With r²SCAN+rVV10, we obtain for NaLa5Se8 (I-4) an energy above hull of 0.0 meV/atom, a cohesive energy of 5.41 eV/atom and a density of 6.04 g/cm³.
With r²SCAN+rVV10, we obtain for CCl$_{3}$F (Pbca) a calculated band gap of 5.07 eV.
Calculations on GdCuSi (P63/mmc) with DFT (r2SCAN) yield an electrons per atom (filled shells, Si 3p) of 3.4 and a band centre from the Fermi level (filled shells, Si 3p) of -2.34 eV.
With hybrid DFT (HSE06), we obtain for C$_{4}$NaNi$_{3}$O$_{12}$ (R32) a calculated band gap of 0.00 eV.
Calculations on AuPd$_{2}$Sb (Fm$\bar{3}$m) with DFT (r2SCAN) yield a wavelength (dip in reflectance) of 700 nm and a reflectance (dip in reflectance) of 47 %.
Calculations on Cu2Au2In (C2/m) with DFT (r2SCAN) yield a volume of 15.9 Å³/atom.
With DFT (r2SCAN), we obtain for BiO$_{6}$ScTa (P4$_{2}$nm) a width of hyperbolic range of 0.25 eV and a mean interband ε2 from 800 to 2500 nm of 1.7.
Calculations on Au$_{5}$MgSc$_{4}$ (P4/mmm) with DFT (r2SCAN) yield a mean Bader charge (Sc) of 1.66 e, a mean Bader charge (Mg) of 1.59 e and a mean Bader charge (Au) of -1.65 e.